[r²SCAN] heavily lead-doped 3C-SiC (F-43m) with 1.56% carbon-site substitution (7.6×10²⁰ cm⁻³), periodic array of neutral dopants, at the undoped r2SCAN lattice, no spin-orbit coupling (remark: not checked against measurements): calculated mean energy of the lowest impurity band in the gap above the valence band edge = 0.83 eV, calculated lower band edge of the lowest impurity band inside the band gap above the valence-band top = 0.65 eV, calculated top of the lowest impurity band in the gap above the valence band edge = 1.33 eV, occupation of the lowest dopant-induced band in the gap = 100 %, fraction on Pb of the lowest impurity band in the gap = 32 %, weight on atoms neighboring Pb of the lowest impurity band in the band gap = 22 %